1. Cs2OsO2F4 (C2/m), (010) facet, slab thickness = 12.6 Å: r²SCAN theoretical E_g 1.09 eV
2. SnGeSe3 (P2_1/c): HSE06 theoretical E_g 1.49 eV
3. ordered W0.6Mo0.4S1.2Se0.8 (Cm), freestanding sheet, 1-layer: r2SCAN+rVV10 theoretical E_g 1.78 eV
4. Pb3ZrTiSnO9 (Cm): PBE0 theoretical E_g 4.76 eV
5. ZrNiAuAl, (10-10)-oriented film, approx. thickness 11 Å, Pd instead of the outermost Au: HSE06 theoretical E_g 0.00 eV
6. FePd5 (Cmmm), (010) facet, slab thickness = 5.7 Å: PBEsol+DMFT theoretical E_g 0.00 eV
7. ordered MgSe0.25Te0.75 (R3m), (11-20) facet, slab thickness = 4.5 Å: HSEsol theoretical E_g 3.73 eV
8. VRu3, (111)-oriented film, approx. thickness 9 Å, Zn instead of the outermost Ru: HSE06 theoretical E_g 0.00 eV
9. Ti2MoAu (P4/mmm), (110) facet, slab thickness = 11.3 Å: HSEsol theoretical E_g 0.00 eV
10. Cs2IrCl4Br2 (I4/mmm), (100) facet, slab thickness = 3.7 Å: HSE06 (remark: doubtful: the cells may be in different spin or electronic states, so their differences needn't come from the stated change) theoretical E_g 1.44 eV
11. manganese gallate (MnGa2O4) (C2/m), (010) facet, slab thickness = 4.5 Å: PBEsol+DMFT (remark: not the ground state) theoretical E_g 2.47 eV
12. WPd12 (Im-3), (001) facet, slab thickness = 11.0 Å: HSE06 theoretical E_g 0.00 eV